With MACE-MPA-0 (machine-learned potential), we obtain for GaMgB4 in Immm a VRH shear modulus G of 69.48 GPa, a VRH Young's modulus of 183.7 GPa, a polycrystalline Poisson's ratio ν (Hill average) of 0.322, a longitudinal wave velocity of the polycrystalline aggregate of 8.115 km s⁻¹, a transverse sound velocity vt of the polycrystalline aggregate of 4.161 km s⁻¹ and a Debye temperature (elastic) of 655.9 K. With PET-OMat-S (machine-learned potential), we obtain for Al3TaTi2 in Cmmm a VRH shear modulus G of 66.86 GPa, a VRH Young's modulus of 170.4 GPa, a polycrystalline Poisson's ratio ν (Hill average) of 0.274, a longitudinal wave velocity of the polycrystalline aggregate of 5.960 km s⁻¹, a transverse sound velocity vt of the polycrystalline aggregate of 3.324 km s⁻¹ and a Debye temperature (elastic) of 434.1 K. With MACE-MPA-0 (machine-learned potential), we obtain for Sc10Sb3P5Te2 in Amm2 a VRH shear modulus G of 47.78 GPa, a VRH Young's modulus of 118.0 GPa, a polycrystalline Poisson's ratio ν (Hill average) of 0.235, a longitudinal wave velocity of the polycrystalline aggregate of 5.503 km s⁻¹, a transverse sound velocity vt of the polycrystalline aggregate of 3.237 km s⁻¹ and a Debye temperature (elastic) of 379.5 K. Calculations on Ni3Co4Ir in P3m1 with PET-OMat-S (machine-learned potential) yield a VRH shear modulus G of 101.5 GPa, a VRH Young's modulus of 262.8 GPa, a single-crystal elastic constant C11 of 372.6 GPa, a single-crystal elastic constant C12 of 162.9 GPa, a single-crystal elastic constant C13 of 116.6 GPa and a single-crystal elastic constant C33 of 375.2 GPa. With MACE-MPA-0 (machine-learned potential), we obtain for TiNbMo5 in Fmm2 a VRH shear modulus G of 80.24 GPa, a VRH Young's modulus of 216.7 GPa, a polycrystalline Poisson's ratio ν (Hill average) of 0.351, a longitudinal wave velocity of the polycrystalline aggregate of 6.191 km s⁻¹, a transverse sound velocity vt of the polycrystalline aggregate of 2.970 km s⁻¹ and a Debye temperature (elastic) of 393.1 K. Calculations on AuCo2Hf2 in P4/mbm with PET-OMat-S (machine-learned potential) yield a VRH shear modulus G of 52.05 GPa, a VRH Young's modulus of 140.8 GPa, a single-crystal elastic constant C11 of 219.3 GPa, a single-crystal elastic constant C12 of 124.1 GPa, a single-crystal elastic constant C13 of 137.5 GPa and a single-crystal elastic constant C33 of 192.8 GPa. With MACE-MPA-0 (machine-learned potential), we obtain for Ga3Co7 in C2/m a VRH shear modulus G of 66.16 GPa, a VRH Young's modulus of 177.9 GPa, a polycrystalline Poisson's ratio ν (Hill average) of 0.344, a longitudinal wave velocity of the polycrystalline aggregate of 5.618 km s⁻¹, a transverse sound velocity vt of the polycrystalline aggregate of 2.736 km s⁻¹ and a Debye temperature (elastic) of 403.4 K. Calculations on Sb2Se2S in R3m with vdW-DF-cx yield a VRH shear modulus G of 27.39 GPa, a VRH Young's modulus of 67.97 GPa, a single-crystal elastic constant C11 of 96.72 GPa, a single-crystal elastic constant C12 of 27.69 GPa and a single-crystal elastic constant C13 of 28.36 GPa. With PET-MAD-S 1.6 (machine-learned potential), we obtain for Ti2Se in P63/mmc a VRH shear modulus G of 69.61 GPa, a VRH Young's modulus of 173.4 GPa, a single-crystal elastic constant C11 of 176.7 GPa, a single-crystal elastic constant C12 of 66.28 GPa, a single-crystal elastic constant C13 of 73.23 GPa and a single-crystal elastic constant C33 of 260.3 GPa. With Stillinger-Weber (force field), we obtain for Zn2Hg4S3Te3 in P3m1 a VRH shear modulus G of 20.06 GPa, a VRH Young's modulus of 53.97 GPa, a single-crystal elastic constant C11 of 84.04 GPa, a single-crystal elastic constant C12 of 44.23 GPa, a single-crystal elastic constant C13 of 43.15 GPa and a single-crystal elastic constant C33 of 95.16 GPa. Calculations on CoCs2F5 in P4/mmm with PET-OMat-S (machine-learned potential) yield a VRH shear modulus G of 13.38 GPa, a VRH Young's modulus of 33.35 GPa and a polycrystalline Poisson's ratio ν (Hill average) of 0.246. With PET-OMat-S (machine-learned potential), we obtain for Zr4VGe3 in I4/mcm a VRH shear modulus G of 53.74 GPa, a VRH Young's modulus of 141.0 GPa, a single-crystal elastic constant C11 of 218.2 GPa, a single-crystal elastic constant C12 of 103.1 GPa, a single-crystal elastic constant C13 of 64.15 GPa and a single-crystal elastic constant C33 of 229.2 GPa. With MACE-MPA-0 (machine-learned potential), we obtain for La2PdMgSb2O2 in P-4m2 a VRH shear modulus G of 29.74 GPa, a VRH Young's modulus of 79.05 GPa, a single-crystal elastic constant C11 of 112.0 GPa, a single-crystal elastic constant C12 of 63.73 GPa, a single-crystal elastic constant C13 of 60.17 GPa and a single-crystal elastic constant C33 of 102.1 GPa. Calculations on ZnPd2Ba in Pmmn with PBEsol yield a VRH shear modulus G of 20.73 GPa, a VRH Young's modulus of 54.69 GPa, a polycrystalline Poisson's ratio ν (Hill average) of 0.319, a longitudinal wave velocity of the polycrystalline aggregate of 3.199 km s⁻¹, a transverse sound velocity vt of the polycrystalline aggregate of 1.649 km s⁻¹ and a Debye temperature (elastic) of 194.3 K. Calculations on Pt4PdCo7 in P-1 with PET-OMat-S (machine-learned potential) yield a VRH shear modulus G of 78.18 GPa, a VRH Young's modulus of 201.6 GPa, a polycrystalline Poisson's ratio ν (Hill average) of 0.289, a longitudinal wave velocity of the polycrystalline aggregate of 4.368 km s⁻¹, a transverse sound velocity vt of the polycrystalline aggregate of 2.379 km s⁻¹ and a Debye temperature (elastic) of 335.9 K. Calculations on PtAgRbF6 in P312 with PBEsol yield a VRH shear modulus G of 7.61 GPa, a VRH Young's modulus of 20.63 GPa, a single-crystal elastic constant C11 of 46.93 GPa, a single-crystal elastic constant C12 of 34.59 GPa and a single-crystal elastic constant C13 of 16.74 GPa. With MACE-MPA-0 (machine-learned potential), we obtain for CuNiBa2As2 in P-6m2 a VRH shear modulus G of 34.23 GPa, a VRH Young's modulus of 84.19 GPa, a single-crystal elastic constant C11 of 106.6 GPa, a single-crystal elastic constant C12 of 33.13 GPa, a single-crystal elastic constant C13 of 27.33 GPa and a single-crystal elastic constant C33 of 83.09 GPa. With PET-MAD-S 1.6 (machine-learned potential), we obtain for Ag2BaSi in P6_3/mmc a VRH shear modulus G of 20.50 GPa, a VRH Young's modulus of 53.54 GPa, a single-crystal elastic constant C11 of 90.60 GPa, a single-crystal elastic constant C12 of 42.96 GPa, a single-crystal elastic constant C13 of 23.65 GPa and a single-crystal elastic constant C33 of 64.21 GPa. Calculations on Cd2Zn3SSe4 in R3m with Stillinger-Weber (force field) yield a VRH shear modulus G of 32.46 GPa, a VRH Young's modulus of 83.31 GPa, a single-crystal elastic constant C11 of 115.9 GPa, a single-crystal elastic constant C12 of 43.49 GPa, a single-crystal elastic constant C13 of 37.78 GPa and a single-crystal elastic constant C33 of 107.8 GPa. Calculations on pyrite-type RuS2 in Pa-3 with r²SCAN+D3(BJ) yield a VRH shear modulus G of 135.6 GPa, a VRH Young's modulus of 328.6 GPa, a single-crystal elastic constant C11 of 445.8 GPa, a single-crystal elastic constant C12 of 61.85 GPa and a single-crystal elastic constant C44 of 107.1 GPa. Calculations on SnPt6Nb in P4/mmm with MACE-MPA-0 (machine-learned potential) yield a VRH shear modulus G of 60.44 GPa, a VRH Young's modulus of 165.5 GPa, a single-crystal elastic constant C11 of 301.5 GPa, a single-crystal elastic constant C12 of 175.6 GPa, a single-crystal elastic constant C13 of 169.8 GPa and a single-crystal elastic constant C33 of 271.8 GPa. With PET-OMat-S (machine-learned potential), we obtain for FeMn3Y2Si4 in P-4m2 a VRH shear modulus G of 70.87 GPa, a VRH Young's modulus of 179.3 GPa, a single-crystal elastic constant C11 of 194.7 GPa, a single-crystal elastic constant C12 of 94.39 GPa, a single-crystal elastic constant C13 of 91.57 GPa and a single-crystal elastic constant C33 of 199.2 GPa. Calculations on Ga2Co3 in P4/mmm with MACE-MPA-0 (machine-learned potential) yield a VRH shear modulus G of 73.48 GPa, a VRH Young's modulus of 194.3 GPa, a single-crystal elastic constant C11 of 229.6 GPa, a single-crystal elastic constant C12 of 158.1 GPa, a single-crystal elastic constant C13 of 157.2 GPa and a single-crystal elastic constant C33 of 237.0 GPa. When WB (β, orthorhombic Bf CrB-type, Cmcm) is measured, the Young's modulus is 608 GPa. With PET-OMat-S (machine-learned potential), we obtain for alpha-tungsten monoboride a VRH shear modulus G of 172.6 GPa, a VRH Young's modulus of 441.9 GPa, a single-crystal elastic constant C11 of 531.2 GPa, a single-crystal elastic constant C12 of 229.4 GPa, a single-crystal elastic constant C13 of 241.1 GPa and a single-crystal elastic constant C33 of 534.0 GPa. With MACE-MPA-0 (machine-learned potential), we obtain for Sc2PdAuGa4 in Amm2 a VRH shear modulus G of 42.65 GPa, a VRH Young's modulus of 112.3 GPa, a polycrystalline Poisson's ratio ν (Hill average) of 0.316, a longitudinal wave velocity of the polycrystalline aggregate of 4.476 km s⁻¹, a transverse sound velocity vt of the polycrystalline aggregate of 2.320 km s⁻¹ and a Debye temperature (elastic) of 297.2 K. Calculations on PdNa2I6 in R-3 with PET-MAD-S 1.6+D3(BJ) (machine-learned potential) yield a VRH shear modulus G of 7.86 GPa, a VRH Young's modulus of 20.48 GPa, a single-crystal elastic constant C11 of 31.08 GPa, a single-crystal elastic constant C12 of 13.27 GPa, a single-crystal elastic constant C13 of 11.82 GPa and a single-crystal elastic constant C33 of 22.60 GPa. Calculations on PbGaKS4 in I-4 with SevenNet-l3i5 (machine-learned potential) yield a VRH shear modulus G of 7.97 GPa, a VRH Young's modulus of 20.71 GPa, a single-crystal elastic constant C11 of 31.97 GPa, a single-crystal elastic constant C12 of 11.04 GPa, a single-crystal elastic constant C13 of 12.16 GPa and a single-crystal elastic constant C33 of 21.81 GPa. With PBEsol, we obtain for VNbRb2S4 in P-6m2 a VRH shear modulus G of 49.03 GPa, a VRH Young's modulus of 120.7 GPa, a single-crystal elastic constant C11 of 136.8 GPa, a single-crystal elastic constant C12 of 48.28 GPa and a single-crystal elastic constant C13 of 31.25 GPa. Calculations on InCoFe in P3m1 with PET-OMat-S (machine-learned potential) yield a VRH shear modulus G of 43.02 GPa, a VRH Young's modulus of 115.5 GPa, a single-crystal elastic constant C11 of 214.8 GPa, a single-crystal elastic constant C12 of 90.40 GPa, a single-crystal elastic constant C13 of 72.81 GPa and a single-crystal elastic constant C33 of 202.3 GPa. With PET-OMat-S (machine-learned potential), we obtain for Co2YLaCSi2 in Cm a VRH shear modulus G of 50.67 GPa, a VRH Young's modulus of 129.1 GPa, a polycrystalline Poisson's ratio ν (Hill average) of 0.274, a longitudinal wave velocity of the polycrystalline aggregate of 5.212 km s⁻¹, a transverse sound velocity vt of the polycrystalline aggregate of 2.909 km s⁻¹ and a Debye temperature (elastic) of 379.6 K. Calculations on Sn4HfSe10 in P-3m1 with SevenNet-0+D3(BJ) (machine-learned potential) (remark: doubtful: it relaxed to a cell whose proportions differ from the given one's by over 8%) yield a VRH shear modulus G of 15.14 GPa, a VRH Young's modulus of 39.98 GPa, a single-crystal elastic constant C11 of 89.01 GPa, a single-crystal elastic constant C12 of 36.95 GPa, a single-crystal elastic constant C13 of 20.36 GPa and a single-crystal elastic constant C33 of 38.21 GPa. With PET-OMat-S (machine-learned potential), we obtain for MnCu3Se2S2 in Cmm2 a VRH shear modulus G of 15.10 GPa, a VRH Young's modulus of 38.94 GPa, a polycrystalline Poisson's ratio ν (Hill average) of 0.289, a longitudinal wave velocity of the polycrystalline aggregate of 3.337 km s⁻¹, a transverse sound velocity vt of the polycrystalline aggregate of 1.817 km s⁻¹ and a Debye temperature (elastic) of 217.9 K.